First-principles data

At the transition-state theory on rev-vdW-DF2//r2SCAN+rVV10 (no better than guessing on published processes) level, the initial uptake of MoCl5 with no inhibitor on TiN(111), with a full layer of NH in the places of the next N versus amorphous SiO2 with 4.1 OH per nm² (P_prec = 10 Pa) (remark: this method missed its lab check on sticking probabilities; first steps on ideal surfaces, not a film's selectivity; one patch of a glass that a learned potential made; the limits are for a further step that takes 1 s or no time; the slab has a lower form; this approach missed its lab check on selectivity; uptake on NH-covered TiN may be too high; uptake on SiO2 may be too low) shows a lower limit of log10 of the uptake rate on NH-covered TiN over that on SiO2 (400 °C) of -0.2 and a upper limit of log10 of the uptake rate on NH-covered TiN over that on SiO2 (400 °C) of 2.5.